Computed values

Zr2Hf2S7Se (Cm), under 4 GPa pressure | CAM-B3LYP | calculated bandgap 3.5 eV
Cd4Pd2GaAl (P-6m2), under biaxial strain of +1.2% in the (0001) plane | r2SCAN+rVV10 | calculated bandgap 0.0 eV
AgAu6In2 (C2/m) | HSE06 | calculated bandgap 0.0 eV
Nb2RuTi3 (P63/mmc) | HSE06 | calculated bandgap 0.0 eV